Simulation summary

With transition-state theory on rev-vdW-DF2//r2SCAN+rVV10, we obtain for the reaction O-H* + Ru(dmpd)2 → O-Ru(dmpd)* + Hdmpd (Ru(dmpd)2 = bis(2,4-dimethylpentadienyl)ruthenium) at a full inhibitor layer of bis(dimethylamino)dimethylsilane (bound by SiMe2(NMe2)2 + H* → SiC4H12N* + C2H7N; 0.7 per nm²) on methyl-terminated amorphous SiO2 with residual OH (2.8 Si-CH3 and 1.4 OH per nm²), a model of SiOCH (10 Pa gas pressure, 1.45 nm² cell) (remark: not checked against measurements; a higher saddle may lie on the way; from a constrained structure, not a true saddle; one patch of a glass that a learned potential made; the slab may have a lower form; the true top may be higher; with estimated vibrations) a Arrhenius activation energy of the reaction from the adsorbed state (250 °C) of 2.88 eV, a log10 of the rate constant of the reaction from the adsorbed state in s⁻¹ (250 °C) of -13.3, a log10 of the reverse rate constant in s⁻¹ (250 °C) of 9.9 and a log10 of the reaction probability per collision (250 °C) of -27.1.